Q: What does r2SCAN+rVV10 give for the removal of one surface atom as Pd(g) on Br adsorbed on clean Pd(111), coverage 1.3 nm⁻² (periodic surface cell, 0.79 nm² in area) (remark: not checked against measurements; an upper bound; its electronic state is in doubt; r2SCAN+rVV10's magnetism here may be an artefact)?
A: The removal energy (at the easiest site found, with any ligands taken from the surface) is 5.36 eV.

Q: What does RPBE//r2SCAN+rVV10 give for the removal of one surface atom as H2O(g) on initially bare rutile SnO2(110), after adsorbing 4.7 HF per nm² (1.29 nm² cell) (remark: not checked against measurements; an upper bound; sensitive to the slab's thickness)?
A: The removal energy (at the easiest site found, with any ligands taken from the surface) is 2.41 eV.

Q: What does rev-vdW-DF2//r2SCAN+rVV10 give for the removal of one surface atom as AlCl3(g) on AlN(10-10) terminated by one OH per top Al and one H per top N, loaded with 8.6 HCl/nm² (periodic surface cell, 0.93 nm² in area) (remark: not checked against measurements; a rebuilt layer, which a real surface needn't reach; an upper bound; the starting surface has a lower form)?
A: The removal energy (at the easiest site found, with any ligands taken from the surface) is 2.59 eV.

Task: estimate the HSE06//r2SCAN+rVV10 result for the removal of one surface atom as ZnF2(g) on reconstructed, F-bearing fluorinated wurtzite ZnO(10-10) surface with 4.5 HF/nm² adsorbed (periodic surface cell, 1.34 nm² in area) (remark: not checked against measurements; a rebuilt layer, which a real surface needn't reach; an upper bound).
Answer: removal energy (at the easiest site found, with any ligands taken from the surface) 2.41 eV

Q: What does RPBE//r2SCAN+rVV10 give for the removal of one surface atom as Nb(g) on I adsorbed on clean Nb(110), coverage 1.1 nm⁻² (periodic surface cell, 0.92 nm² in area) (remark: not checked against measurements; an upper bound)?
A: The removal energy (at the easiest site found, with any ligands taken from the surface) is 7.53 eV.

Task: estimate the rev-vdW-DF2//r2SCAN+rVV10 result for the removal of one surface atom as ZrBr4(g) on initially bare monoclinic ZrO2 (-111) surface at a HBr coverage of 5.3 nm⁻² (periodic surface cell, 1.33 nm² in area) (remark: not checked against measurements; a rebuilt layer, which a real surface needn't reach; an upper bound).
Answer: removal energy (at the easiest site found, with any ligands taken from the surface) 5.46 eV

Q: What does rev-vdW-DF2//r2SCAN+rVV10 give for the removal of one surface atom as NiO(g) on (010) face of orthorhombic NiSi (Pnma, b shortest), initially bare, with oxygen adsorbed at an areal density of 7.1 atoms nm⁻² (periodic surface cell, 1.13 nm² in area) (remark: not checked against measurements; a rebuilt layer, which a real surface needn't reach; an upper bound; the starting surface has a lower form)?
A: The removal energy (at the easiest site found, with any ligands taken from the surface) is 8.08 eV.

Task: estimate the RPBE//r2SCAN+rVV10 result for the removal of one surface atom as NF3(g) on clean ZrN(100) surface after uptake of 14.3 F atoms/nm² (periodic surface cell, 0.84 nm² in area) (remark: not checked against measurements; a rebuilt layer, which a real surface needn't reach; an upper bound; its electronic state is in doubt; the slab may be too thin).
Answer: removal energy (at the easiest site found, with any ligands taken from the surface) 10.42 eV

Q: What does HSE06//r2SCAN+rVV10 give for the removal of one surface atom as H2O(g) on α-quartz SiO2(10-10) with 7.6 vicinal silanols per nm², after adsorbing 1.5 HF per nm² (periodic surface cell, 1.31 nm² in area) (remark: not checked against measurements; an upper bound)?
A: The removal energy (at the easiest site found, with any ligands taken from the surface) is 0.40 eV.

Task: estimate the rev-vdW-DF2//r2SCAN+rVV10 result for the removal of one surface atom as SiF(g) on 4H-SiC(000-1), with one H on each top C atom, after replacing 12.2 H per nm² by F (0.98 nm² cell) (remark: not checked against measurements; a rebuilt layer, which a real surface needn't reach; an upper bound; on the hexagonally stacked one of this polytype's two terraces).
Answer: removal energy (at the easiest site found, with any ligands taken from the surface) 7.17 eV

Task: estimate the r2SCAN+rVV10 result for the removal of one surface atom as H2O(g) on amorphous Si2N2O with 1.7 NH2, 3.4 OH and 3.4 NH per nm², after adsorbing 5.1 HF per nm² (periodic surface cell, 1.18 nm² in area) (remark: not checked against measurements; a rebuilt layer, which a real surface needn't reach; an upper bound; one patch of a glass that a learned potential made; the starting surface has a lower form).
Answer: removal energy (at the easiest site found, with any ligands taken from the surface) 1.19 eV

Q: What does r2SCAN+rVV10 give for the removal of one surface atom as H2O(g) on fluorinated bixbyite Y2O3(111), with 3.1 bridging F per nm², after adsorbing 4.1 HF per nm² (1.94 nm² cell) (remark: not checked against measurements; a rebuilt layer, which a real surface needn't reach; an upper bound)?
A: The removal energy (at the easiest site found, with any ligands taken from the surface) is 1.51 eV.

Q: What does RPBE//r2SCAN+rVV10 give for the removal of one surface atom as SrF2(g) on initially bare tetragonal SrTiO3(001), TiO2-ended, after replacing 2.5 O per nm² by 2 F each (1.21 nm² cell) (remark: not checked against measurements; an upper bound)?
A: The removal energy (at the easiest site found, with any ligands taken from the surface) is 2.90 eV.

Task: estimate the r2SCAN+rVV10 result for the removal of one surface atom as Ti(g) on TiSi2(C54)(001), rearranged from the bare surface, at 3.8 adsorbed N per nm² (periodic surface cell, 1.57 nm² in area) (remark: not checked against measurements; a rebuilt layer, which a real surface needn't reach; an upper bound).
Answer: removal energy (at the easiest site found, with any ligands taken from the surface) 7.73 eV

Task: estimate the RPBE//r2SCAN+rVV10 result for the removal of one surface atom as SiBr3(g) on Br-covered buckled-dimer Si0.5Ge0.5(100)-p(2×2) (9.8 Br per nm², starting from the bare surface) (periodic surface cell, 1.23 nm² in area) (remark: not checked against measurements; a rebuilt layer, which a real surface needn't reach; an upper bound; one random arrangement of the alloy).
Answer: removal energy (at the easiest site found, with any ligands taken from the surface) 1.46 eV

Task: estimate the HSE06//r2SCAN+rVV10 result for the removal of one surface atom as NH3(g) on GaN(0001) with 1.9 × 10¹⁴ HF/cm² adsorbed on an initial termination of 75% Ga–OH and 25% Ga–H2O (periodic surface cell, 1.05 nm² in area) (remark: not checked against measurements; a rebuilt layer, which a real surface needn't reach; an upper bound; the polar slab has an unscreened field; the starting surface has a lower form).
Answer: removal energy (at the easiest site found, with any ligands taken from the surface) 1.00 eV

Task: estimate the HSE06//r2SCAN+rVV10 result for the removal of one surface atom as GeH(g) on Ge(100)-(2×1)-H with H–Ge–Ge–H dimers, after uptake of 6.3 O per nm² (periodic surface cell, 1.28 nm² in area) (remark: not checked against measurements; a rebuilt layer, which a real surface needn't reach; an upper bound).
Answer: removal energy (at the easiest site found, with any ligands taken from the surface) 4.95 eV

Q: What does RPBE//r2SCAN+rVV10 give for the removal of one surface atom as AuCl(g) on Cl adsorbed on clean Au(111), coverage 1.1 nm⁻² (periodic surface cell, 0.87 nm² in area) (remark: not checked against measurements; an upper bound)?
A: The removal energy (at the easiest site found, with any ligands taken from the surface) is 2.05 eV.

Task: estimate the RPBE//r2SCAN+rVV10 result for the removal of one surface atom as IrF2(g) on F adsorbed on clean Ir(100), coverage 27.2 nm⁻² (periodic surface cell, 1.18 nm² in area) (remark: not checked against measurements; a rebuilt layer, which a real surface needn't reach; an upper bound).
Answer: removal energy (at the easiest site found, with any ligands taken from the surface) 1.59 eV

Task: estimate the RPBE//r2SCAN+rVV10 result for the removal of one surface atom as CO(g) on diamond(111), with one H on each top C atom, after adsorbing 9.1 O per nm² (periodic surface cell, 0.88 nm² in area) (remark: not checked against measurements; an upper bound).
Answer: removal energy (at the easiest site found, with any ligands taken from the surface) 4.23 eV

Task: estimate the RPBE//r2SCAN+rVV10 result for the removal of one surface atom as RhBr3(g) on Br adsorbed on clean Rh(100), coverage 13.9 nm⁻² (periodic surface cell, 1.15 nm² in area) (remark: not checked against measurements; a rebuilt layer, which a real surface needn't reach; an upper bound; its electronic state is in doubt; r2SCAN+rVV10's magnetism here may be an artefact).
Answer: removal energy (at the easiest site found, with any ligands taken from the surface) 2.78 eV

Task: estimate the RPBE//r2SCAN+rVV10 result for the removal of one surface atom as GeCl4(g) on initially bare rutile GeO2(110), after replacing 2.8 O per nm² by 2 Cl each (1.07 nm² cell) (remark: not checked against measurements; an upper bound; sensitive to the slab's thickness).
Answer: removal energy (at the easiest site found, with any ligands taken from the surface) -0.54 eV

Task: estimate the r2SCAN+rVV10 result for the removal of one surface atom as RuI2(g) on I adsorbed on clean Ru(0001), coverage 11.9 nm⁻² (periodic surface cell, 0.76 nm² in area) (remark: not checked against measurements; a rebuilt layer, which a real surface needn't reach; an upper bound).
Answer: removal energy (at the easiest site found, with any ligands taken from the surface) 2.75 eV

Task: estimate the rev-vdW-DF2//r2SCAN+rVV10 result for the removal of one surface atom as H2O(g) on hydroxylated MgO(111), with 13.1 bridging OH per nm², after adsorbing 2.2 HCl per nm² (0.92 nm² cell) (remark: not checked against measurements; an upper bound).
Answer: removal energy (at the easiest site found, with any ligands taken from the surface) 0.87 eV